First-principles data

[GGA-PBEsol] KScHf₂O₆ (potassium scandium hafnium oxide) (#38) (remark: doubtful): mean electron effective mass = 1.78 electron masses
[r²SCAN] CsGeI2Br (Pmmm), +2% biaxial strain in the (001) plane, other dimensions held: mean electron effective mass = 0.22 electron masses
[r²SCAN] germanium monosulfide, ultrathin sheet, +2.4% biaxial strain in its plane: mean electron effective mass = 0.52 electron masses
[revTPSS] Ba₂ZrTiO₆ (barium zirconium titanium oxide) (#123), +3% uniaxial strain along [110], other dimensions held: mean electron effective mass = 0.71 electron masses
[RPBE] otavite (CdCO3) (R-3c), +1.5% biaxial strain in the (0001) plane: mean electron effective mass = 0.56 electron masses
[GGA-PBE] CsRbGe₂Cl₆ (#123): mean electron effective mass = 0.14 electron masses
[GGA-PBEsol] gallium(II) telluride, ultrathin sheet: mean electron effective mass = 0.27 electron masses
[DFT-LDA] S₂SiO₆ (#14) (remark: doubtful): mean electron effective mass = 2.06 electron masses
[DFT-LDA] KCuZrS₃ (potassium copper zirconium sulfide) (#63) (remark: doubtful): mean electron effective mass = 0.53 electron masses
[PBE+D3(BJ)] MgCaCl₂Br₂ (#8): mean electron effective mass = 0.43 electron masses
[GGA-PBEsol] BeZnSnGeP₄ (#82): mean electron effective mass = 0.44 electron masses
[GGA-PBE] ScBN₂ (#160), on the lattice of InBN2: mean electron effective mass = 1.54 electron masses